m-HfO<sub>2</sub>, nearest-neighbor H<sub>i</sub>–Sc<sub>Hf</sub> pair, charge -1, spin 1/2, about C1 symmetry, nucleus: H with 1 O at 0.99 Å, 1 Hf at 2.35 Å and 1 Sc at 2.38 Å, part of the defect, 2.35 Å from the atom with the most spin by hybrid DFT (HSE06) (remark: this charge is never the stable one) → isotropic ¹H HFCC a<sub>iso</sub> -12.0 MHz, ¹H anisotropic hyperfine constant b (A∥ = a + 2b) 11.7 MHz, Voronoi spin population of the atom 0.176 electrons, spin-up minus spin-down s occupation in the atom's PAW sphere -0.002 electrons, site-projected net spin of p character (PAW sphere) 0.010 electrons
BN (space group F-43m), C on N's site next to interstitial H, charge -1, spin 1/2, about Cs symmetry, nucleus: H with 1 N at 1.04 Å and 1 B at 1.39 Å, part of the defect, 1.39 Å from the atom with the most spin by DD-PBE0 on HSE06 geometries (remark: this charge is never the stable one) → isotropic ¹H HFCC a<sub>iso</sub> 4.58 MHz, ¹H anisotropic hyperfine constant b (A∥ = a + 2b) 25.1 MHz, Voronoi spin population of the atom 0.072 electrons